First-principles data

Task: estimate the r2SCAN meta-GGA result for Fe₃ZnC [R3̄m, #166].
Answer: largest atomic magnetic moment 2.42 Bohr magnetons, magnetisation μ_0M 0.00 T, Fermi-level spin polarization magnitude 0.00 % and energy change from FM to the most stable non-FM ordering -96 meV per magnetic atom

Q: What does r2SCAN meta-GGA give for the (101̄4) BaYS₂ surface [R3̄m, #166]?
A: The workfunction is 1.75 eV.

Q: What does r2SCAN meta-GGA give for a single copper impurity atom in Ta₃V₂BeSi₃ [P6₃/mcm, #193]?
A: The ΔV_rel(Cu) is -3.6 Å^3.

Q: What does r2SCAN meta-GGA give for TiCo4Ni5 [Cmmm]?
A: The ΔE_f is -0.15 eV/atom.

Q: What does r2SCAN meta-GGA give for BaSrHf₂O₆ [Fm3̄m, #225]?
A: The shear elastic modulus is 108 GPa and the tensile modulus is 269 GPa.

Q: What does r2SCAN meta-GGA give for the (10-11) surface of Hf3Pt2CuInGe2 [P3m1] (remark: may be polar)?
A: The γ_surf is 1.77 J/m^2.

Q: What does r2SCAN meta-GGA give for the (100) surface of Zn8(NH2)3(OH)2F11 [P1]?
A: The γ_surf is 0.32 J/m^2.

Q: What does r2SCAN meta-GGA give for Ca₂Zr₃Ta₄C₈ [P3̄m1, #164]?
A: The ΔE_f is -0.69 eV/atom.

Task: estimate the DFT (PBEsol) result for TlLa2O2 [I4/mmm].
Answer: ΔE_f -2.46 eV/atom

Task: estimate the r2SCAN meta-GGA result for LaScGe [P6̄2m, #189].
Answer: atomic volume 25.9 Å3/atom

Task: estimate the r2SCAN meta-GGA result for Rb₃TaO₄ [Pnma, #62].
Answer: mass density 4.78 g/cm³, energy above the lowest-energy combination of other phases -93 meV per atom and atomization energy per atom 5.11 eV/atom

Task: estimate the r2SCAN meta-GGA result for the (013) Ir₂Si surface [Pnma, #62].
Answer: workfunction 5.21 eV

Q: What does r2SCAN meta-GGA give for calcium magnesium nitride (CaMg₂N₂) [P3̄m1, #164]?
A: The mass density is 2.97 g/cm³, the energy above the lowest-energy combination of other phases is -47 meV per atom and the atomization energy per atom is 4.01 eV/atom.

Q: What does r2SCAN meta-GGA give for Pd₂S [P3̄m1, #164]?
A: The ΔE_f is -0.19 eV/atom.

In experiments on B2O3 (Cmc21), the density is 3.11 g/cm³ (B2O3-II).
Q: What does PBE0 give for β-boric oxide [Cmc2₁, #36]?
A: The calculated lowest direct bandgap is 11.65 eV and the mass density is 3.11 g/cm³.

Task: estimate the r2SCAN meta-GGA result for Mg29Hf6BiN4 [P2/m].
Answer: ΔE_f -0.39 eV/atom

Task: estimate the r2SCAN meta-GGA result for the (010) surface of MgZn3O4 [Pmc21].
Answer: adsorption energy of intact CH₄ (r²SCAN) -0.17 eV

Task: estimate the r2SCAN+rVV10 result for AlGe₂As [Pmn2₁, #31].
Answer: atomic volume 22.9 Å3/atom

Task: estimate the HSE06 hybrid DFT result for Ba₂(SO₄)₂·H₂O [P2₁, #4].
Answer: calculated lowest direct bandgap 7.81 eV

Q: What does r2SCAN+rVV10 give for ordered W₀.₂₅Mo₀.₇₅Te₂ [P6₃/mmc, #194]?
A: The mass density is 8.04 g/cm³, the energy above the lowest-energy combination of other phases is 7 meV per atom and the atomization energy per atom is 4.12 eV/atom.

Task: estimate the r2SCAN meta-GGA result for K₂BaMo₂O₈ [R3̄m, #166].
Answer: net spin moment 0.00 μB/atom

Q: What does r2SCAN meta-GGA give for HfZr₂TiSi₆Se₂ [Pmma, #51]?
A: The calculated E_g is 0.00 eV.

Task: estimate the r2SCAN meta-GGA result for the (101̄1) Ta₄CN₃ surface [P6₃/mmc, #194].
Answer: γ_surf 2.97 J/m^2

Q: What does RPBE give for the (100) spinel zinc chromite surface?
A: The oxygen adsorption energy calculated with the RPBE functional is 0.52 eV, the RPBE-calculated adsorption energy E_ads for CO is -0.49 eV and the RPBE adsorption energy of O relative to that of CO is 1.01 eV.

Q: What does DFT (PBEsol) give for Pt₂PbSn [P6̄m2, #187]?
A: The shear elastic modulus is 40 GPa and the tensile modulus is 110 GPa.

Task: estimate the DFT (PBEsol) result for strontium selenate (SrSeO₄) [Ia3̄d, #230].
Answer: fraction of the Wulff shape covered by the predominant {hkl} family 74 %, flatness of the crystal's equilibrium form 1, crystal elongation from the Wulff construction 1 and sphericity of the Wulff shape 0.94

Task: estimate the r2SCAN+U result for Ce8Pt2HfO20 [C2].
Answer: mass density 8.13 g/cm³ and energy above the lowest-energy combination of other phases 51 meV per atom

Q: What does r2SCAN+U give for CuVO₃ [Pnma, #62] (element: O)?
A: The formation energy of a surface O vacancy is 2.90 eV.

Task: estimate the r2SCAN+rVV10 result for the (100) surface of AgGaP2S6 [P21] (remark: perhaps lowered by a distortion).
Answer: γ_surf 0.39 J/m^2

Task: estimate the r2SCAN+rVV10 result for a H interstitial defect in PdSbAs [P2₁3, #198].
Answer: H binding energy (one added atom) -0.65 eV, excess volume of the cell with one added H atom over the pristine cell 8.6 Å^3 and net cell magnetic moment change ΔM for one added H atom 0.00 Bohr magnetons

Q: What does r2SCAN meta-GGA give for NaYOs₃Si₃ [P4/nmm, #129]?
A: The shear elastic modulus is 62 GPa and the tensile modulus is 157 GPa.

Task: estimate the r2SCAN meta-GGA result for the (310) Hf₃NiPt₂ surface [C2/c, #15] (ISPIN = 1).
Answer: γ_surf 1.79 J/m^2